First-principles data

At the r2SCAN meta-GGA level, Nb<sub>3</sub>Cr<sub>5</sub>N<sub>4</sub> (P4mm) (remark: doubtful) shows a lattice parameter a of 3.012 Å and a c lattice constant of 14.66 Å.

According to DFT-LDA, a Cu-on-Fe substitution in K<sub>2</sub>FeGeTe<sub>4</sub> (I-42m) (substitution level 1/4) has a net spin magnetic moment per cell of 12.99 μB and a largest on-site spin moment of 3.361 μB.

At the HSE12s level, a thin (10-10)-oriented layer of Mg<sub>6</sub>MnGa<sub>2</sub> (thickness ≈ 14 Å, indices referred to the ordered cell, Al substituted for the outermost Ga) shows a total magnetic moment per atom of 0.5 μ_B/atom.

According to r2SCAN meta-GGA, a P-on-C substitution (next to 3 V and 3 Zr) in Zr<sub>3</sub>VIn<sub>2</sub>C<sub>2</sub> (P3m1) (substitution level 1/8) has a DOS spin polarization near E<sub>F</sub> of 0.05 % and a largest on-site spin moment of 1.434 μB.

At the DFT (PBEsol) level, the (101) surface of IrCoGe4 (P4/mmm) (6.6 Å film) shows a work function of 4.7 eV.

According to r2SCAN meta-GGA, Zr<sub>2</sub>PdH<sub>2</sub> (I4/mmm) has a density of states within about 0.2 eV of the Fermi energy of 0.653 states/eV per atom.

At the PET-OMAD-S (machine-learned potential) level, W<sub>2</sub>Ru<sub>5</sub>Cu (Amm2) shows a V/N of 14 A^3/atom.

At the HISS level, CoNi3 (I4/mmm) (remark: doubtful: the run may have ended in a false, metastable or unconverged electronic or spin state) shows a density of states within about 0.4 eV of the Fermi energy of 0.271 states/eV per atom and a DOS spin polarization near E<sub>F</sub> of -30.70 %.